## Y5Pb3 in P63/mcm
DFT-r2SCAN results
W_adh with a sapphire (0001) substrate from r²SCAN: 1.66 J/m2

## tetragonal Ir₃Rh in I4/mmm, partner: sapphire(0001), face: (0 0 1)
DFT-r2SCAN results
W_adh with a sapphire (0001) substrate from r²SCAN: 1.26 J/m2
W_adh/(2γ_film) on a sapphire(0001) substrate calculated with r²SCAN: 0.21